Calculated properties

In the lab, unstrained SiC (3C, F-43m) shows a hole mass of 0.45 m_e.
Task: estimate the GFN1-xTB (tight binding) result for 3C-silicon carbide (space group F-43m) (-1.2% uniaxial strain along [110]).
Answer: direction-averaged hole mass m_h (harmonic mean) 0.738 m₀, strain energy per atom 1.802 meV/atom and σ (uniaxial, tension positive) -4.306 GPa

In the lab, unstrained CdSe (P63mc) shows a hole mass of 0.6 m_e (density-of-states).
Task: estimate the rSCAN result for zinc-blende cadmium selenide (space group F-43m) (-2.4% uniaxial strain along [001], other dimensions held).
Answer: direction-averaged hole mass m_h (harmonic mean) 0.222 m₀, strain energy per atom 3.333 meV/atom and σ (uniaxial, tension positive) -1.556 GPa